r²SCAN run on Os35Cu [P-6m2, no. 187], spin-restricted finished: formation energy from the elements = 0.0 eV per atom
r²SCAN run on Lu3TaO7 [P21/c, no. 14] finished: formation energy from the elements = -3.7 eV per atom
HSE06+D3 run on cesium monoantimonide [Cmcm, no. 63] finished: formation energy from the elements = -0.5 eV per atom
optB86b-vdW run on niobium diiodide [I-4m2, no. 119] finished: formation energy from the elements = -0.4 eV per atom
r²SCAN run on half-Heusler ScPtSb finished: formation energy from the elements = -1.3 eV per atom
r2SCAN+rVV10 run on AuAl3As2Te2 [P-4m2] finished: formation energy from the elements = -0.4 eV per atom
r²SCAN run on NiIn3 [Pnma, no. 62] finished: formation energy from the elements = -0.1 eV per atom
r²SCAN run on Sr4Pb3Cu2S8 [C2/m, no. 12] finished: formation energy from the elements = -1.4 eV per atom
r²SCAN run on CsLa8AlTi3Ta8O40 [P-1, no. 2] finished: formation energy from the elements = -3.4 eV per atom
r²SCAN run on Rb2LiInF6 [Fm-3m, no. 225] finished: formation energy from the elements = -3.0 eV per atom
r2SCANh run on Ba4TiN4 [P-1, no. 2] finished: formation energy from the elements = -1.0 eV per atom
r²SCAN run on La2RuAl3 [P63/mmc] finished: formation energy from the elements = -0.6 eV per atom
r²SCAN run on molybdenum trioxide [Fdd2, no. 43] finished: formation energy from the elements = -2.0 eV per atom; vs lab value: MoO3 (Pnma): formation enthalpy -755 kJ/mol (298 K)
r²SCAN run on CaZnGe2N4 [I-4, no. 82] finished: formation energy from the elements = -0.5 eV per atom
HSE06+D3 run on Ca3Cd2O4(OH)F [R-3m] finished: formation energy from the elements = -2.3 eV per atom
r²SCAN run on Li2Zr3N4 [P63mc] finished: formation energy from the elements = -1.6 eV per atom
r²SCAN run on Ba3BeO3(O2) [Pmma] finished: formation energy from the elements = -2.5 eV per atom
r²SCAN run on Ba2Ta4Nb3O8S2 [I4/mmm] finished: formation energy from the elements = -2.4 eV per atom
GGA-PBEsol run on Ni4Zn3Ga [I4/mmm, no. 139] finished: formation energy from the elements = -0.3 eV per atom
r2SCAN+rVV10 run on In6As2Se5S [Cm, no. 8] finished: formation energy from the elements = -0.6 eV per atom
GGA-PBEsol run on Y10HfN12 [I4mm, no. 107] finished: formation energy from the elements = -1.8 eV per atom
r²SCAN run on Li2Co12Ni7 [P-3m1] finished: formation energy from the elements = 0.0 eV per atom
r²SCAN run on platinum(II) sulfate [Im-3m, no. 229] finished: formation energy from the elements = -0.9 eV per atom
r2SCAN0 run on Ca15BeO16 [F-43m] finished: formation energy from the elements = -2.7 eV per atom
r²SCAN run on Ni12Pd4B [Cmcm] finished: formation energy from the elements = 0.0 eV per atom
HSE06 run on CsGa(NH2)F3 [P212121, no. 19] finished: formation energy from the elements = -1.8 eV per atom
r²SCAN run on Ca2La4CoGe5 [P21/m, no. 11] finished: formation energy from the elements = -0.7 eV per atom
r²SCAN run on YBeAlO4 [Pnma, no. 62] finished: formation energy from the elements = -3.4 eV per atom
rev-vdW-DF2 run on zirconium diiodide [P63/mmc, no. 194] finished: formation energy from the elements = -0.9 eV per atom; vs lab value: ZrI2 (phase not stated): formation enthalpy -259 kJ/mol (298 K)
r²SCAN run on hafnium oxide [Pbcn, no. 60] finished: formation energy from the elements = -3.8 eV per atom; vs lab value: HfO2 (hafnia): formation enthalpy -1113 kJ/mol (298.15 K)
r²SCAN run on Fe2Au3B [P21/m, no. 11] finished: formation energy from the elements = 0.0 eV per atom
r²SCAN run on CaNb3C3 [I4132] finished: formation energy from the elements = -0.3 eV per atom